Computed values

1. reaction Al(CH3)3* → Al(CH3)2* + CH3* on Rh(211) precovered with 1.7 hfac per nm², 1.78 nm² cell, hfac: hexafluoroacetylacetonate: rev-vdW-DF2 (remark: this method missed its lab check on clean surfaces' barriers; the layer has a lower arrangement that the search missed; the layer rearranges into a higher form than its reference, and a lower one may exist; the search may have missed a lower arrangement of the layer) E_TS relative to the gas-phase reactant -1.79 eV
2. H-passivated Ge(100)-2×1 surface made up of H–Ge–Ge–H dimers, band of the symmetric N-C stretch of CH3 bonded to N (3 modes per cell) at the reacting site after the step Ge-H* + Hf(NMe2)4 → Ge-Hf(NMe2)3* + HNMe2, slab model with a cell area of 1.3 nm²: rev-vdW-DF2 (remark: the product may have lower forms) harmonic band position averaged over modes with intensities as weights 935 cm-1
3. diffusion of the O self-interstitial in bulk corundum Al2O3, charge 0: r2SCAN (remark: this method missed its lab check) activation barrier for migration 1.21 eV
4. amorphous In-Zn-O with In:Zn = 1:3, Zn atom (bonded to 4 O; 3.63 Å from the defect) at an O vacancy holding one H (charge -1; as H on metal; the missing O was bonded to 1 In and 3 Zn; nearest metals In at 1.7 Å, Zn at 1.9 Å, Zn at 2.0 Å, Zn at 2.2 Å and Zn at 3.1 Å): HSE06 on r2SCAN geometries (remark: such values missed their lab check; a learned potential made the glass; it may ionize in a larger cell; metals trap two of the electrons, and in HSE06 such forms are almost never as stable as charge +1; the sign means little, as η is near 1) QCC C_Q for Zn-67 -20.5 MHz
5. wurtzite gallium nitride (space group P63mc), point defect Fe_i, charge state +2, 4 unpaired electrons, free-carrier scattering neglected, directionally averaged: HSE06 (partly with r2SCAN force constants) + T-matrix and Boltzmann transport (remark: the same calculation in r2SCAN missed its lab check on dopants that give free carriers; the defect's scattering is probably a little low; leaves out scattering by the defect's spin or reorientation; the force constants are rough) κ_ph (T = 300 K, n_def = 1 × 10¹⁷ cm⁻³) 238 W/(m K), lattice thermal conductivity κ_L (300 K, 1e18 defects/cm³) 230 W/(m K), phononic thermal conductivity at 300 K with 1 × 10¹⁹ defects per cubic centimetre 184 W/(m K), lattice thermal conductivity κ_L (300 K, 1e20 defects/cm³) 89.7 W/(m K), phonon thermal conductivity at 300 K and a defect density of 1 × 10²¹ cm⁻³ 32.4 W/(m K)
6. ruthenium (space group P63/mmc), pair of substitutional molybdenum (replacing ruthenium) and interstitial carbon atoms, 96-site cell, d_pair = 3.60 Å, 2 host neighbors in common, CN(C–Ru) = 6: r2SCAN change in relaxation volume upon pair formation -0.1 Å³, maximum displacement d_max of the host atoms 0.12 angstrom, q_Bader(Mo) 0.82 e, shortest molybdenum-ruthenium distance 2.63 angstrom, off-center displacement of Mo 0.03 angstrom, q_Bader(C) -0.84 e
7. non-crystalline SiO2 with 4.1 F atoms per square nanometre, ligand transfer F* + SnCl4 → Cl* + SnFCl3, which hands Cl to a top Si atom (originally bonded to 3 O and 1 F), in-plane supercell area: 1.45 nm2: rev-vdW-DF2//r2SCAN+rVV10 (remark: r2SCAN+rVV10 missed its lab check on barriers; one patch of a glass that a learned potential made; the surface is metastable, as it has a lower form) E(TS) − E(adsorbed state) 1.56 eV, saddle-point energy relative to the separated reactants 1.07 eV, E_TS − E_products(ads) 0.33 eV, overall barrier height with desorption, max(E_j − E_i) for state j after state i 1.56 eV
8. diamond cubic silicon (space group Fd-3m), Te_Si–Zn_Si center, charge +1, spin 1/2, about Cs symmetry, nucleus: Si with 3 Si at 2.32 to 2.36 Å and 1 Zn at 2.39 Å, with the most spin, mean of 2 alike: DD-PBE0 on HSE06 geometries (remark: probably depends on the cell's size; the isotropic part lacks core polarization) isotropic ²⁹Si hyperfine parameter A_iso -31.7 MHz, ²⁹Si anisotropic hyperfine parameter b (with A∥ = a + 2b) -15.7 MHz
9. amorphous multicomponent oxide with In, Ga and Zn cations in a mole ratio of 3:2:1, O atom (bonded to 4 In; 3.55 Å from the defect) at an O vacancy holding two H (charge +2; as one H on metal and a hydroxyl; the missing O was bonded to 1 In, 1 Ga and 1 Zn; nearest metals Zn at 1.9 Å, Ga at 1.9 Å, In at 2.3 Å, Ga at 3.3 Å and In at 3.7 Å): LAK on r2SCAN geometries (remark: such values missed their lab check; a learned potential made the glass) C_Q (e²qQ/h) of ¹⁷O 3.74 MHz
10. tantalum (space group Im-3m), Ta-site Mo impurity at the screw dislocation (b = 1/2⟨111⟩), b = 1/2⟨111⟩, line direction ⟨111⟩, defect spacing of 8.5 Å along the line: RPBE on PBEsol geometries (remark: the same calculation in r2SCAN missed its lab check; only the best place tried, as it's hardly bound or is repelled) dislocation binding energy E_b (E_b > 0 means attraction) 0.00 eV
11. in-plane O diffusion along the coincidence interface between Cu(111) and Si-terminated 3C-SiC(111), near-coincidence 13:9 cell, rotated through 13.9°, SiC layer under -1.4% and -1.4% in-plane strain: PBEsol (remark: the same calculation in r2SCAN missed its lab check; an idealized interface) segregation energy referenced to the solute's lowest-energy site in bulk Cu (negative values favor segregation) -2.43 eV
12. antimony (space group R-3m), cleavage fracture on (0001) planes, A7 crystal structure, cut where the interlayer distance is 2.37 Å: r2SCAN normal traction T_n at rigid opening δ = 0.15 Å 0.92 GPa, normal traction T_n at rigid opening δ = 0.3 Å 1.34 GPa, normal traction T_n at rigid opening δ = 0.45 Å 1.52 GPa, normal traction T_n at rigid opening δ = 0.6 Å 1.53 GPa, normal traction T_n at rigid opening δ = 0.73 Å 1.50 GPa, normal traction T_n at rigid opening δ = 0.8 Å 1.52 GPa
13. amorphous In-Ga-Zn oxide (In:Ga:Zn = 2:1:1), O atom (bonded to 1 In and 2 Ga; 3.84 Å from the defect) at interstitial H (charge +1; as a hydroxyl; nearest metals Ga at 2.3 Å, In at 2.6 Å, In at 2.8 Å, Ga at 3.1 Å and In at 3.2 Å): HSE06 on r2SCAN geometries (remark: such values missed their lab check; a learned potential made the glass; includes a lasting rearrangement of the glass) C_Q (e²qQ/h) of ¹⁷O 6.27 MHz
14. monoclinic HfO2 (space group P21/c), In on Hf's site next to N on O's site, charge +1, spin 1/2, on the O site with 3 Hf at a mean 2.08 Å, about C1 symmetry, nucleus: O with 3 Hf at 2.05 to 2.11 Å, 2.7 Å from the atom with the most spin: DD-PBE0 on HSE06 geometries isotropic hyperfine parameter a for ¹⁷O -9.17 MHz, anisotropic ¹⁷O hyperfine coupling constant b (A∥ = a + 2b) -5.05 MHz, oxygen-17 quadrupole coupling constant (QCC) -0.94 MHz, ∫(ρ↑ − ρ↓) dV over the atom's Voronoi cell 0.028 electrons
15. interstitial Re in amorphous NbN, initially placed in the largest voids and relaxed, averaged over sites: RPBE on r2SCAN geometries (remark: not checked against measurements; a learned potential made the glass; the glass settled further at some sites) solution energy with bulk rhenium as the reference state 1.53 eV
16. reaction Mo(CH2CHCH2)Cp(CO)2* → Mo(cyclo[CCHCHCHCH])(CH2CHCH2)(CO)2* + H* on Mo(110): harmonic transition-state theory on rev-vdW-DF2 (remark: this method missed its lab check on barriers; an adsorbate's ring lies on the surface, and has nearly left its metal; it probably has a faster way to split) 300 °C reverse rate constant per site at unit coverages, log10(k/s⁻¹) -2.2